Computed values

Formula & Symmetry & Case & Functional & Result \\
\hline
NiOBr & No. 59 & - & rVV10 & heat of formation -0.76 eV/atom \\
Ba3Ag3Cd2GaGe6 & F222 & - & r2SCAN meta-GGA & heat of formation -0.41 eV/atom \\
Hf$_{3}$Zr$_{3}$PtSb$_{2}$ & No. 189 & - & DFT (PBEsol) & cell volume per atom 21.0 A^3/atom \\
SbSO & No. 139 & at 2 GPa & SevenNet-0 (machine-learned potential) & cell volume per atom 17.2 A^3/atom \\